DFT results

Cr-Pd-Sn compound CrPd12Sn3 (P4/mmm), V_Sn[0] center (site 2 of 2), 32-atom cell, from the pure elements by BEEF-vdW (remark: doubtful: it includes the strain energy of another functional's geometry) → formation enthalpy 2.68 eV
CaMg2P2O8 (P-3) by HSE06 → formation energy per atom -2.83 eV/atom